BaNiCuSi [P63mc, No. 186] was studied in r²SCAN, where its electronic density of states at the Fermi level N(EF) equals 0.48 per eV per atom.
MgNi3Ga2 [P63/mmc, No. 194] was studied in r²SCAN, where its electronic density of states at the Fermi level N(EF) equals 0.34 per eV per atom.
Er4Rh7Ge6 [Im-3m, No. 229] was studied in r²SCAN, where its electronic density of states at the Fermi level N(EF) equals 0.48 per eV per atom.
Zr2Ta3Ru [P63/mmc, No. 194] was studied in r²SCAN, where its electronic density of states at the Fermi level N(EF) equals 0.49 per eV per atom.
LaNiP [I41md, No. 109] was studied in r²SCAN, where its electronic density of states at the Fermi level N(EF) equals 0.48 per eV per atom.
Ag2AuGa2 [C2/c, No. 15] was studied in r²SCAN, where its electronic density of states at the Fermi level N(EF) equals 0.27 per eV per atom.
Within r²SCAN, La2Rh5GaB2 [P4/mbm, No. 127] is found to have an electronic density of states at the Fermi level N(EF) of 0.35 per eV per atom.
Within r²SCAN, GdCu2 [Imma] is found to have an electronic density of states at the Fermi level N(EF) of 0.59 per eV per atom.
Ce2Ru2Pb [Cmmm, No. 65] was studied in r²SCAN, where its electronic density of states at the Fermi level N(EF) equals 0.70 per eV per atom.
Within r²SCAN, La2YHfP4 [P2/m] is found to have an electronic density of states at the Fermi level N(EF) of 0.22 per eV per atom.
Within r²SCAN, Mn2Si [P-62m] is found to have an electronic density of states at the Fermi level N(EF) of 0.35 per eV per atom.
Within r²SCAN, PrCuGa3 [I4mm] is found to have an electronic density of states at the Fermi level N(EF) of 0.27 per eV per atom.
K2LiCdF6 [Fm-3m, No. 225] was studied in r²SCAN, where its electronic density of states at the Fermi level N(EF) equals 0.40 per eV per atom.
Within r²SCAN, Ti2Fe4GaAl [P4/mmm] is found to have an electronic density of states at the Fermi level N(EF) of 0.61 per eV per atom.
Zr2Zn16In [R3m, No. 160] was studied in r²SCAN, where its electronic density of states at the Fermi level N(EF) equals 0.22 per eV per atom.
Within r²SCAN, HfZrNbAu [P4mm, No. 99] is found to have an electronic density of states at the Fermi level N(EF) of 0.91 per eV per atom.
Sc2MnSi [Amm2, No. 38] was studied in r²SCAN, where its electronic density of states at the Fermi level N(EF) equals 0.61 per eV per atom.
Ca2TiRuO6 [P21/c, No. 14] was studied in r²SCAN, where its electronic density of states at the Fermi level N(EF) equals 0.26 per eV per atom.
Within r²SCAN, LaMnGa4 [Cmcm, No. 63] is found to have an electronic density of states at the Fermi level N(EF) of 0.43 per eV per atom.
Within r²SCAN, ScTaIr6 [P4/mmm, No. 123] is found to have an electronic density of states at the Fermi level N(EF) of 0.71 per eV per atom.
ordered Sr0.5Ca0.5PdGa2 [Amm2, No. 38] was studied in r²SCAN, where its electronic density of states at the Fermi level N(EF) equals 0.44 per eV per atom.
YSc2AgO [P4/mmm, No. 123] was studied in r²SCAN, where its electronic density of states at the Fermi level N(EF) equals 0.87 per eV per atom.
Within r²SCAN, MoCr2MnAl2 [P4mm, No. 99] is found to have an electronic density of states at the Fermi level N(EF) of 0.46 per eV per atom.
Within r²SCAN, Ni4CuAl [P-1, No. 2] is found to have an electronic density of states at the Fermi level N(EF) of 0.80 per eV per atom.